* hexagonal lanthanum oxide (P-3m1), substitutional Hf on the La site paired with substitutional Hf on the La site (Hf_La–Hf_La), charge +1, spin 1/2, about C1 symmetry, nucleus: La with 7 O at 2.40 to 2.85 Å, 5.08 Å from the atom with the most spin: HSE06 hybrid DFT (remark: this charge is never the stable one; the isotropic part lacks core polarization) smallest-magnitude principal value of the HFC tensor A(¹³⁹La) -5.91 MHz, lanthanum-139 principal hyperfine constant A2 (second largest in magnitude) -14.3 MHz, principal ¹³⁹La hyperfine coupling of largest magnitude -15.6 MHz